First-principles data

compound	case	functional	remark	C_Q(¹⁷O) [MHz]
Ga-Zn-O in the amorphous phase (Ga:Zn at. ratio 1:1)	O atom (bonded to 2 Ga and 2 Zn at 1.84 to 2.28 Å), defect-free, melt-quenched sample 3	LAK on r2SCAN geometries	such values missed their lab check; a learned potential made the glass	-2.42